DFT results

LAK on r2SCAN geometries run on amorphous Ga-Zn oxide (Ga:Zn = 1:2), Zn atom (bonded to 4 O; 3.66 Å from the defect) at an O vacancy (charge 0; the missing O was bonded to 1 Ga and 2 Zn; nearest metals Ga at 1.5 Å, Zn at 1.5 Å, Zn at 1.9 Å, Ga at 3.0 Å and Zn at 3.3 Å) (remark: such values missed their lab check; a learned potential made the glass) finished: ⁶⁷Zn quadrupole coupling C_Q (eQV_zz/h) = 22.1 MHz
HISS + transition-state theory with r2SCAN prefactors run on an O vacancy in amorphous In-Ga-Zn oxide (In:Ga:Zn = 3:1:1), 168-atom sample no. 4 (remark: a learned potential made the glass; not checked against measurements) finished: log₁₀ D_eff (cm² s⁻¹) at 100 °C, accounting for trapping in charge state 0, with the Fermi level at the conduction-band minimum = -19.9, log₁₀ D_eff (cm² s⁻¹) at 200 °C, accounting for trapping in charge state 0, with the Fermi level at the conduction-band minimum = -15.7, log₁₀ D_eff (cm² s⁻¹) at 300 °C, accounting for trapping in charge state 0, with the Fermi level at the conduction-band minimum = -13.0, log₁₀ D_eff (cm² s⁻¹) at 400 °C, accounting for trapping in charge state 0, with the Fermi level at the conduction-band minimum = -11.1
r2SCAN+rVV10 run on hydroxylated (101) face of α-cristobalite SiO2 with 4.9 OH nm⁻² present as single silanols, band of the symmetric N-C stretch of CH3 bonded to N (3 modes per cell) at the reacting site after the step La-O-H* + Hf(NMe2)4 → La-O-Hf(NMe2)3* + HNMe2 (earlier: LaCp3 binds at O-H and loses Cp as CpH, then H2O replaces the grafted group's Cp with OH, releasing CpH (twice)), 1.6 nm² supercell (remark: not checked against measurements; other bonds also changed, which the equation doesn't show; the product may have lower forms) finished: infrared band strength per cell for out-of-plane polarisation = 33 km/mol
r2SCAN+rVV10//rev-vdW-DF2 run on reaction 8/3 Ti(CH3)Cl3(g) + 8/3 [Al(CH3)2Cl]2(g) → TiAl2(s) + 5/3 TiCl4(g) + 10/3 Al(CH3)Cl2(g) + 10 CH3(g) (remark: this method missed its lab check, putting depositions too far uphill) finished: ΔE_rxn (electronic) = 19.49 eV, free energy of reaction, ΔG_r, at 200 °C and a partial pressure of 1 bar for each gas = 11.88 eV, free energy of reaction, ΔG_r, at 300 °C and a partial pressure of 1 bar for each gas = 10.51 eV, free energy of reaction, ΔG_r, at 400 °C and a partial pressure of 1 bar for each gas = 9.16 eV
HSE run on Aurivillius-phase SrBi2Ta2O9 [Cmc21, no. 36], Sc at the Ta position (remark: a further charge may be stable) finished: upper limit of the stable charge-state range = 2 e, lowest thermodynamically stable charge state = -2 e
PW6B95-D3(BJ)//ωB97X-D3(BJ) run on post-reactive complex in the gas-phase reaction of NbF5 with HBr to give NbBrF4 and HF, singlet spin state (remark: not checked against measurements) finished: enthalpy relative to the separated reactants at 298 K = 0.9 kJ mol⁻¹
HISS run on α-Al2O3 [R-3c, no. 167], Te at the O position, total magnetic moment 0 μB for q = +2 and 1 μB for q = +1 (remark: this method missed its lab check) finished: (2+/+) double donor level above the valence band = 4.18 eV, (2+/+) double donor level below the conduction band = 5.27 eV
RPBE//rev-vdW-DF2 run on Ni(CO)3 adsorbed on the Ni (111) facet (remark: the same calculation in rev-vdW-DF2 missed its lab check; some starts fell apart, so it may be short-lived) finished: ΔE_form (ref. Ni(s), CH4(g), H2O(g), H2(g)) = 5.20 eV
r2SCAN+rVV10 run on amorphous Ta2O5 with 4.7 OH per nm², C atom (in C4H13N2OTi; bonded to 3 H and N; C-N 1.47 Å; one of 2 alike) of the adsorbed product of the step O-Ti(NMe2)3* + H2O → O-Ti(NMe2)2(OH)* + HNMe2 (earlier: Ti(NMe2)4 binds at O-H and loses NMe2 as HNMe2), coverage 0.79 per nm² (remark: one small patch, and a learned potential made the glass; the surface is metastable, as it has a lower form; the product may have lower forms) finished: d_min(C–H) = 1.09 Å, longest C–H bond = 1.10 Å, vertical offset Δz from the highest non-H atom of the pre-adsorption surface = -1.7 Å
ωB97M-V/SMD//B3LYP-D4 run on aqueous cleavage of the Si-N bond of Si(OSiH3)(NH2)2-NHSiH3 (a cluster model of silicon oxynitride) by HO2⁻ (keeping its O-O bond), 3 additional explicit water molecules, 1 M etchant, associative mechanism (remark: this method missed its lab check) finished: Gibbs free energy of the reactant complex relative to the separated reactants at 25 °C = 13.3 kJ mol⁻¹, first transition-state free energy referenced to the reactants at infinite separation (silicon–oxygen bond formation, 25 °C) = 36.2 kJ mol⁻¹, Gibbs energy change from the separated reactants to the first intermediate (adduct) at 25 °C = 8.2 kJ mol⁻¹, free energy of intermediate 2 (an adduct) with respect to the isolated reactants at 25 °C = 43.2 kJ mol⁻¹, Gibbs free energy of TS3 (Si-N bond cleavage) relative to the separated reactants at 25 °C = 45.1 kJ mol⁻¹, ΔG of the product complex vs. separated reactants (25 °C) = -7.4 kJ mol⁻¹
r2SCAN with HSE06 band edges run on zinc-blende AlP, Pb at the Al position (remark: a further charge may be stable; this method missed its lab check) finished: upper limit of the stable charge-state range = 1 e, lowest thermodynamically stable charge state = 0.00 e
r2SCAN+rVV10 run on a 4-atom Au cluster on monolayer MoSe2, lowest form found, unreacted with the surface (remark: this method missed its lab check) finished: binding energy per atom relative to isolated adatoms (positive = bound) = 1.26 eV, E_(N−1) + E_1 − E_N (adsorbed clusters and isolated adatom) = 2.00 eV, energy per atom relative to the bulk metal = 1.52 eV, per-atom atomization energy of the supported cluster, to free atoms and the bare surface = 2.30 eV, E_2 + E_2 − E_N (adsorbed clusters, N the total number of atoms) = 1.36 eV
transition-state theory on HSE06-D3(BJ)//r2SCAN+rVV10 with a ωB97M-V cluster correction run on H-terminated Ge(100)-(2×1) (one H per dimer atom), etch step (*Ge)2(*GeH)Ge• + NF3(g) → (*Ge)2(*GeH)GeF + NF2(g) (the dangling bond taking F from NF3), 1.28 nm² supercell (remark: r2SCAN+rVV10 missed its lab check on barriers; semilocal DFT tends to lower or remove radicals' barriers) finished: common logarithm of the rate in s⁻¹ per empty site for crossing the barrier from the gas at 1 Torr and 25 °C = -2.8, common logarithm of the rate in s⁻¹ per empty site for crossing the barrier from the gas at 1 Torr and 250 °C = -0.2, common logarithm of the rate in s⁻¹ per empty site for crossing the barrier from the gas at 1 Torr and 600 °C = 1.4, log10 of the elementary-step rate constant in s⁻¹ from the adsorbed state at T = 25 °C = 5.7
ωB97M-V/SMD//B3LYP-D4 run on splitting of the Si–N linkage of Si(NHSiH3)2(NH2)-NHSiH3 (a molecular model of silicon nitride) by a pair of HF molecules in aqueous media, 3 additional explicit water molecules, 1 M preassociated etchant, associative pathway (remark: this method missed its lab check) finished: ΔG of the product complex vs. separated reactants (25 °C) = -95.4 kJ mol⁻¹
r2SCAN+rVV10 run on polar tetragonal (P4mm) PbZr0.5Ti0.5O3(001) slab between the (001) faces of two short-circuited chromium electrodes, 16 cation planes thick, ending in (Zr,Ti)O2 below and PbO above, ordered alloy, bcc Cr strained to fit the film, abrupt single-domain model, polarized away from the top interface, planes counted from the interface that the polarization points away from (remark: not checked against measurements) finished: average atoms-in-molecules (AIM) charge per cation in cation layer 7 = 1.40 e, average atoms-in-molecules (AIM) charge per cation in cation layer 8 = 2.46 e, average atoms-in-molecules (AIM) charge per cation in cation layer 9 = 1.40 e, average atoms-in-molecules (AIM) charge per cation in cation layer 10 = 2.46 e, average atoms-in-molecules (AIM) charge per cation in cation layer 11 = 1.40 e, average atoms-in-molecules (AIM) charge per cation in cation layer 12 = 2.46 e
r²SCAN run on Cu [Fm-3m, no. 225], (111) cleavage with Bi replacing Cu atoms at the fracture plane, Bi coverage 2.01 atoms nm⁻² or 1 per 9 primitive 1×1 cells, no net cell charge, cleavage through a 2.06 Å interlayer gap finished: unrelaxed W_sep at large separation = 2.557 J/m^2
r²SCAN run on a-InZnO (In:Zn = 1:3), O atom (bonded to 2 In and 2 Zn; 3.11 Å from the defect) at an O vacancy holding two H (charge +2; as one H on metal and a hydroxyl; the missing O was bonded to 1 In and 3 Zn; nearest metals In at 1.9 Å, Zn at 2.2 Å, Zn at 2.2 Å, Zn at 2.3 Å and In at 3.3 Å) (remark: such values missed their lab check; a learned potential made the glass) finished: nuclear quadrupole coupling constant C_Q of ¹⁷O = -2.76 MHz, quadrupole asymmetry parameter η = 0.82
harmonic transition-state theory on optB88-vdW//rev-vdW-DF2 run on reaction Ru(Me-amd)2(CO)2* → Ru(Me-amd)(CO)2* + Me-amd* on Ru(0001) precovered with 5.0 H per nm², 1.59 nm² cell, Me-amd: N,N'-dimethylacetamidinate (remark: the same calculation in rev-vdW-DF2 missed its lab check on clean surfaces' barriers; the search may have missed a lower arrangement of the layer; may be too fast, as any rise to the separated fragments isn't counted) finished: log10 of the rate constant of the forward reaction in s⁻¹ at 200 °C = 9.9, log10 of the rate constant of the forward reaction in s⁻¹ at 300 °C = 10.6, log10 of the rate constant of the forward reaction in s⁻¹ at 400 °C = 11.1
r2SCAN+rVV10 run on Hf1 S2 [P-3m1, no. 164], 1T polytype, pulled in tension in the [2-1-10] direction, other stresses relaxed (remark: not checked against measurements; approximate; only a few wavevectors were tested) finished: critical true stress σ_c (phonon instability occurs first) = 14.9 GPa, engineering strain at which the crystal first becomes unstable in tension = 14.5 %
r2SCAN+rVV10//rev-vdW-DF2 run on surface reaction Si3H8* → SiH3SiH2SiH2* + H* over NiSi(111) (Ni/Si termination) at an acac coverage of 1.9 per nm², 1.54 nm² cell, acac: acetylacetonate (remark: the same calculation in rev-vdW-DF2 missed its lab check on clean surfaces' barriers; the clean surface's cell may differ in width; it binds differently on the clean surface) finished: E_TS(covered) − E_TS(clean), both relative to the gas phase = 0.61 eV
PBEsol on r2SCAN geometries run on N1 Ti1 [Fm-3m, no. 225], migration of the Sn interstitial (remark: not checked against measurements) finished: migration barrier in all three dimensions = 2.08 eV, formation energy of the highest transition state for Sn migration, referenced to bulk Sn = 16.82 eV, relative energy of the true interstitial configuration, referenced to the most stable configuration with the atom on a host site = 0.84 eV, diffusion barrier between interstitial sites, excluding paths that rest on a host atom's site = 1.25 eV
r2SCAN ΔSCF on r2SCAN+rVV10 geometries run on hydroxylated monoclinic HfO2(-111), with 2.3 terminal OH, 2.3 bridging OH and 2.3 H2O per nm², Al atom (in C2H6Al; bonded to 2 C, and to 2 O of the surface) of the adsorbed product of the step O-H* + AlMe3 → O-AlMe2* + CH4, coverage 0.76 per nm² (remark: its lab check passed, but had no case like this; its calibration, in a metal, may not carry over; the product may have lower forms) finished: E_B(Al 2p3/2) (adsorbate-free surface E_vac = 0, calibrated to one experimental line) = 77.84 eV
r2SCAN+rVV10 on rev-vdW-DF2 geometries run on bare (111)-oriented rhodium surface, ordered monolayer of the phosphonic acid C10H6F17O3P (R-PO(OH)2 → RPO3* + H2, R = 1H,1H,2H,2H-perfluorodecyl), areal density 2.68 nm⁻², 1-molecule supercell (remark: this kind of calculation missed its lab check; such changes were mostly too negative) finished: work function difference (coated minus uncoated) = 1.11 eV
r2SCAN + harmonic transition-state theory run on regular Al-O bond near the interface of Al2SiO5 on GaN(0001), 1.4 Å into the amorphous Al2SiO5 from interface 1, the Ga face, (0001), of GaN against Al2SiO5, total charge 0, reaction: among the atoms of Al-O + HF, a step that breaks O-H, O-Al, O-Al, Al-F, Al-O and Al-F and forms O-H, Al-O, Al-F and Al-O (remark: one path at one site in one model; a more direct path may be much lower; an end point may not be fully relaxed; more than one step, with one saddle converged; only H's modes are counted; no tunnelling; not checked against measurements) finished: KIE (k_H/k_D) of the forward reaction at 125 °C = 4.0, KIE (k_H/k_D) of the forward reaction at 400 °C = 2.4
PBEsol (partly with r2SCAN force constants) + T-matrix and Boltzmann transport run on 4H-SiC [P63mc], Cl on C's site, 4H polytype, hexagonal (h) C site, charge -1, no free-carrier scattering, 1e20 defects/cm³, averaged over directions (remark: the same calculation in r2SCAN missed its lab check on dopants that give free carriers; the defect's scattering is probably a little low; from a small supercell, whose images affect the defect strongly) finished: phonon thermal conductivity at 300 K with mean free paths limited to 20 nm by boundary scattering = 22.1 W m-1 K-1, phonon thermal conductivity at 300 K with mean free paths limited to 100 nm by boundary scattering = 43.7 W m-1 K-1, phonon thermal conductivity at 300 K with mean free paths limited to 1000 nm by boundary scattering = 83.0 W m-1 K-1
PBE0-D3(BJ)//ωB97X-D3(BJ) run on pre-reaction complex of the gas-phase ligand exchange IrH(CO)4 + Zn(C2H5)2 → Ir(C2H5)(CO)4 + ZnH(C2H5), singlet spin state (remark: not checked against measurements) finished: enthalpy relative to the separated reactants at 298 K = -15.0 kJ mol⁻¹
r2SCAN+rVV10 run on GaN(10-10), with one NH2 on each top Ga and one H on each top N, reaction N-GaMe2* + NH3 + NH3 → N-GaMe(NH2)* + CH4 + NH3 (co-reactant's ligand exchange; following N-H* + GaMe3 → N-GaMe2* + CH4; the grafted Ga is bonded to one N and one NH2 of the surface), 0.99 nm² cell finished: TS bond length of the new H-N bond = 1.03 Å, TS bond length of the new H-C bond = 1.42 Å, TS bond length of the new Ga-N bond = 1.88 Å, transition-state N-H bond length, shorter of the two bonds broken = 1.33 Å, transition-state N-H bond length, longer of the two bonds broken = 2.02 Å, saddle-point distance R(Ga···C) of the bond broken in the reaction = 2.24 Å
ωB97X-D3(BJ) run on bimolecular gas-phase abstraction step SiCl3 + MoCl4 → SiCl4 + MoCl3 finished: entropy of activation at 298 K and 1 bar, quartet pathway, referenced to the separated reactants = -183.2 J/(mol K), zero-point contribution to the activation enthalpy from separated reactants, quartet path = 3.5 kJ mol⁻¹
r²SCAN run on germanium interstitial in amorphous Cu50Zr50, starting positions at the largest voids, after relaxation, mean over sites (remark: not checked against measurements; a learned potential made the glass) finished: solution energy relative to bulk Ge = -1.04 eV
PBEsol ΔSCF on r2SCAN+rVV10 geometries run on clean CoSi2(111) surface with Si–Co–Si trilayer termination, C atom (in C8H21N2Si; bonded to 3 C and N; C-C 1.52 to 1.53 Å, C-N 1.52 Å) of reacted SiH2(NHtBu)2 (split into C8H21N2Si (on Co and Si) and H (on Co and Si)), θ = 0.91 nm⁻² (remark: not checked against measurements; other products may be lower) finished: core-level C 1s binding-energy shift (relative to C bonded to N and 3 C in gaseous SiH2(NHtBu)2, after adding the adsorbate-free surface's work function) = -0.08 eV
harmonic transition-state theory on r2SCAN+rVV10//rev-vdW-DF2 run on the reaction Ir(C2H4)2* → Ir(C2H4)* + C2H4* on Ir(100) (remark: the same calculation in rev-vdW-DF2 missed its lab check on barriers; a bond is so stretched that an adsorbate may be little more than its pieces) finished: log10 of the rate constant of the forward reaction in s⁻¹ at 200 °C = 10.6, log10 of the rate constant of the forward reaction in s⁻¹ at 300 °C = 10.9, log10 of the rate constant of the forward reaction in s⁻¹ at 400 °C = 11.2
HSE run on hexagonal La2O3, Si at the La position next to N at the O position, lowest-energy configuration for each charge state (remark: not checked against measurements) finished: relaxation volume of the defect with charge 0 = -1.5 Å^3, rate of change of formation energy with (001) in-plane biaxial tensile strain at charge 0 = 212 meV/%, minimum ∂E_form/∂ε over orientations, uniaxial tension along [100] with lateral relaxation, charge state 0 = 27 meV/%, rate of change of the formation energy with uniaxial-stress tensile strain along [100], q = 0, highest value over orientations = 40 meV/%